Computed values

* amorphous SiO2, Rh on Si's site, mean over sites: HSE06 (remark: this method missed its lab check; a learned potential made the glass; HSE06 spreads holes too much in silica) vertical charge transition level above the VBM, charge -1 to 0 2.40 eV, vertical charge transition level below the CBM, charge -1 to 0 5.10 eV, vertical charge transition level above the VBM, charge -1 to -2 7.24 eV, vertical charge transition level below the CBM, charge -1 to -2 0.25 eV, vertical charge transition level above the VBM, charge -2 to -1 4.47 eV, vertical charge transition level below the CBM, charge -2 to -1 3.02 eV
* ZnInWOx glass (Zn:In:W = 61:33:6): r2SCAN+rVV10 (remark: a learned potential made the glass) Cahill-Watson-Pohl minimum thermal conductivity at T = 300 K 0.89 W/mK, κ_min (Cahill-Pohl, high-T limit) 0.98 W/mK, longitudinal sound speed cL 4.86 km/s, vT 2.38 km/s
* BSiCaOx glass (B:Si:Ca = 37:32:31): r2SCAN+rVV10 (remark: a learned potential made the glass) high-frequency dielectric constant ε∞ 2.53, static dielectric constant κ 6.85
* Si-Mg-O-N glass (cation ratio Si:Mg = 93:7, N/(N+O) = 0.24): r2SCAN (remark: a learned potential made the glass) form. energy -2.390 eV atom⁻¹
* Al-Si-La-O-N glass (cation ratio Al:Si:La = 55:30:15, N/(N+O) = 0.26): r2SCAN+rVV10 (remark: a learned potential made the glass; this method failed its lab check; its conductivities tend to be low) κAF(600 K) 1.19 W/mK
* SnInMgOx glass (Sn:In:Mg = 50:29:21): r2SCAN+rVV10 (remark: a learned potential made the glass) density 6.160 g/cm³, Young modulus 130.163 GPa, average cation CN 5.671, bond length averaged over all bonds 2.095 Å, energy of formation from the elements -1.961 eV atom⁻¹
* TaLaOx glass (Ta:La = 53:47): r2SCAN+rVV10 (remark: a learned potential made the glass) density 7.343 g/cm³, Young modulus 84.218 GPa, average cation CN 6.615, bond length averaged over all bonds 2.265 Å, energy of formation from the elements -3.429 eV atom⁻¹
* NbTiTaTeOx glass (Nb:Ti:Ta:Te = 19:12:6:63): r2SCAN+rVV10 (remark: a learned potential made the glass) high-frequency dielectric constant ε∞ 4.73, static dielectric constant κ 27.6
* Ta–Si glass (62 at.% Ta and 38 at.% Si): r2SCAN (remark: a learned potential made the glass; this method failed its lab check) total thermal conductivity at 100 K 1.61 W/mK, total thermal conductivity at 150 K 2.27 W/mK, total thermal conductivity at 200 K 2.90 W/mK, total thermal conductivity at 250 K 3.51 W/mK, total thermal conductivity at 400 K 5.39 W/mK, total thermal conductivity at 500 K 6.67 W/mK
* amorphous Sb56Se44: r2SCAN+rVV10 (remark: a learned potential made the glass; its conductivities tend to be high) Cahill-Watson-Pohl minimum thermal conductivity at T = 300 K 0.28 W/mK, κ_min (Cahill-Pohl, high-T limit) 0.28 W/mK, longitudinal sound speed cL 2.38 km/s, vT 1.29 km/s
* amorphous Hf52Al35Ti13 oxide: r2SCAN+rVV10 (remark: a learned potential made the glass; this method failed its lab check; its conductivities tend to be low) κAF(600 K) 1.14 W/mK
* amorphous W71Mg29: r2SCAN (remark: a learned potential made the glass; the alloy has partly unmixed; some cells are partly ordered) isochoric specific heat capacity from harmonic phonons at 100 K 0.118 J/(g K), isochoric specific heat capacity from harmonic phonons at 150 K 0.146 J/(g K), isochoric specific heat capacity from harmonic phonons at 200 K 0.160 J/(g K), isochoric specific heat capacity from harmonic phonons at 250 K 0.167 J/(g K), isochoric specific heat capacity from harmonic phonons at 300 K 0.171 J/(g K), isochoric specific heat capacity from harmonic phonons at 400 K 0.175 J/(g K)